DFT results

When an N atom (bonded to 2 C and Si, and to Co of the surface; one of 2 alike) of intact adsorbed SiMe2(NMe2)2 on clean Co(0001) surface (at a coverage of 1.19/nm²) is calculated with r2SCAN ΔSCF on r2SCAN+rVV10 geometries (remark: not checked against measurements), the initial-state part of the N 1s shift (relative to N bonded to 2 C and Si in gaseous SiMe2(NMe2)2, after adding the adsorbate-free surface's work function) is 3.15 eV.

We ran binary-encounter-Bethe (BEB) theory on Hartree-Fock orbitals with an ωB97M-V threshold on gaseous Se(SiMe3)2 (name: bis(trimethylsilyl)selenium) (remark: not checked against measurements) and found that its maximum total electron ionization cross section σ_max is 28.0 Å² and its electron energy at the ionization cross section maximum is 68 eV.

When *CNH2 → *CNH + *H over Cu(111) is calculated with RPBE//rev-vdW-DF2, the intrinsic activation energy of the surface step, from the adsorbed reactant is 1.63 eV.

We ran rev-vdW-DF2//r2SCAN+rVV10 on the reaction In(hfac)* + F* + Hhfac(g) → In(hfac)2* + HF(g) at a top In atom (originally bonded to 3 O and 3 F) on F-terminated bixbyite In2O3(111) (3.4 F nm⁻²) (simulation cell with a 1.78 nm² cross-section parallel to the surface) (remark: not checked against measurements; a state may be metastable) and found that its ligand-uptake reaction energy is 0.56 eV.

When interstitial O near the Si4O5N2/Si(001) interface (1.0 Å into the Si from interface 2, bonded to 2 Si at charge 0) is calculated with HSE06 (remark: one site in one model; shallow levels aren't counted), the charge state stable for all Fermi levels in the Si band gap is 0.00 e.

We ran LC-ωPBE-D3(BJ)/SMD//B3LYP-D4 on the aqueous cleavage of the Si-N bond of SiF3-NHSiH3 (a cluster model of silicon nitride) by H2F3⁻ (3 further explicit waters, etchant at 1 mol/L, associative path) (remark: this method missed its lab check; the change with temperature is unreliable; ωB97M-V's Si-N barriers are far below those from measured etch rates) and found that its log10 of the Eyring rate constant per bond (s⁻¹) at 80 °C and 1 M etchant is 6.4.

We ran PBEsol on H diffusion in bulk hcp Ru (remark: the same calculation in r2SCAN missed its lab check) and found that its E_a (diffusion, incl. any defect formation) is 0.58 eV.

We ran r2SCAN+rVV10 on one HF molecule in densified a-SiO2 (guest at the saddle point in one glass model's migration bottleneck, inside a ring with 6 Si and 6 O members, centred 1.8 Å from the nearest atom before gas insertion, tightest contact H to O 1.38 Å) (remark: the glass is a bond-switching model) and found that its molecular Bader charge is -0.07 e, its molecular bond length is 0.976 angstrom, its maximum atomic displacement of the glass is 0.53 angstrom and its ΔE_strain of the amorphous host is 0.74 eV.